crystal & symmetry & system & method & remark & defect formation energy [eV] \\
\hline
Al3Ca2Ga5 & P-4m2, no. 115 & neutral antisite Al on the Ga sublattice (site 3 of 4), vs. pure elements, 30 atoms/cell & PET-OMat-S (machine-learned potential) & - & 0.14 \\
C8HfTa7 & P2/m, no. 10 & neutral antisite Hf on the Ta sublattice (site 1 of 5), vs. pure elements, 32 atoms/cell & DFT-r2SCAN & - & -0.97 \\
Hf4N5Nb & I4/m, no. 87 & neutral N monovacancy (next to 5 Hf and 1 Nb), vs. pure elements, 30 atoms/cell & DFT-PBEsol & - & 3.25 \\
AgAl4Ca2Ga3 & P-4m2, no. 115 & neutral Al interstitial, vs. pure elements, 30 atoms/cell & DFT-PBEsol & doubtful & 1.85 \\
CHf4N5Ti2 & P3m1, no. 156 & neutral antisite N on the C sublattice, vs. pure elements, 48 atoms/cell & DFT-PBEsol & - & -1.82 \\
Ge2Si5Sn3 & Imm2, no. 44 & neutral Ge monovacancy (next to 4 Sn), vs. pure elements, 30 atoms/cell & SevenNet-l3i5 (machine-learned potential) & - & 0.96 \\
Co2NiPd & P-6m2, no. 187 & neutral antisite Ni on the Pd sublattice, vs. pure elements, 36 atoms/cell & SevenNet-l3i5 (machine-learned potential) & - & -0.55 \\
Hf5Pt3 & P63/mcm, no. 193 & neutral Pt monovacancy, 32-atom simulation cell, Pt-rich chemical potentials & DFT-r2SCAN & - & 4.54 \\